We ran r2SCAN+rVV10 on PuSc₂Rb₃S₆ in C2/m and found that its nearest-neighbour Sc–S distance is 2.63 Å, its nearest-neighbour Pu–S distance is 2.78 Å and its nearest-neighbour Rb–S distance is 3.20 Å.